Calculated properties

α-cristobalite SiO2(101) with 4.9 single silanols per nm², band of the antisymmetric deformation of CH3 bonded to C (4 modes per cell) at the reacting site after the step O-HfCl3* + iPrOH → O-HfCl2(OiPr)* + HCl (earlier: HfCl4 binds at O-H and loses Cl as HCl), 1.6 nm² cell by PBEsol (remark: not checked against measurements; another conformer than in r2SCAN+rVV10; the product may have lower forms; rough, from few k-points) → IR band intensity per simulation cell (sum over both field directions parallel to the surface) 7.5 km/mol